First-principles data

compound & space group & functional & result & lab value \\
\hline
TiPd3Al & Cmcm & r2SCAN & calculated density 8.82 g/cm3; energy relative to the most stable decomposition products -3 meV per atom; cohesive energy E$_{c}$ 4.88 eV per atom; DOS at the Fermi level 0.54 per eV per atom & - \\
Rb2Mo3O10 & C2/c & r2SCAN & calculated density 3.88 g/cm3; energy relative to the most stable decomposition products -6 meV per atom; cohesive energy E$_{c}$ 5.33 eV per atom & - \\
chalcopyrite ZnGeAs$_{2}$ & I$\bar{4}$2d & r2SCAN+rVV10 & calculated density 5.37 g/cm3; energy relative to the most stable decomposition products -64 meV per atom; cohesive energy E$_{c}$ 3.18 eV per atom & density 5.32 g/cm³ (chalcopyrite) \\
rhombohedral MnSc$_{16}$Ge$_{15}$O$_{56}$ & R$\bar{3}$m & r2SCAN & calculated density 5.17 g/cm3; energy relative to the most stable decomposition products 0 meV per atom; cohesive energy E$_{c}$ 6.02 eV per atom & - \\
cubic FePdSb$_{6}$ & Pn$\bar{3}$ & r2SCAN+rVV10 & calculated density 7.61 g/cm3; energy relative to the most stable decomposition products -18 meV per atom; cohesive energy E$_{c}$ 3.42 eV per atom; DOS at the Fermi level 0.00 per eV per atom & - \\
hexagonal SrAl$_{2}$O$_{4}$ & P6$_{3}$22 & r2SCAN+rVV10 & calculated density 3.53 g/cm3; energy relative to the most stable decomposition products 47 meV per atom; cohesive energy E$_{c}$ 6.29 eV per atom & - \\
ilmenite-type ZnTiO3 & R-3 & r2SCAN+rVV10 & calculated density 5.24 g/cm3; energy relative to the most stable decomposition products -4 meV per atom; cohesive energy E$_{c}$ 5.74 eV per atom & density 5.16 g/cm³ \\
Cs6MgO4 & P63mc & r2SCAN+rVV10 & calculated density 5.36 g/cm3; energy relative to the most stable decomposition products 48 meV per atom; cohesive energy E$_{c}$ 3.11 eV per atom & - \\